clean (110) surface of tungsten, reaction TaCl5 → TaCl4* + Cl* at a full inhibitor layer of aniline (bound by aniline → C6H6N* + ½ H2; 2.7 per nm²), less one molecule per cell,, lateral cell area: 1.48 nm² by r2SCAN+rVV10 → Bader charge of the reacting Ta atom at the transition state 1.75 e, Bader charge of the reacting Cl atom at the transition state -0.64 e
amorphous HfO₂ with 6.7 OH/nm², reaction O-[C3H9Si]* + ZrCl4 → O-ZrCl3* + [C3H9Si]Cl at a full inhibitor layer of (dimethylamino)trimethylsilane (bound by SiMe3(NMe2) + H* → SiC3H9* + C2H7N; 2.5 per nm²), 1.19 nm² surface unit cell, gas-phase pressure of 10 Pa by transition-state theory on rev-vdW-DF2//r2SCAN+rVV10 (remark: not checked against measurements; one patch of a glass that a learned potential made; with estimated vibrations) → log10 of the rate constant of the reaction from the adsorbed state in s⁻¹ (250 °C) 2.8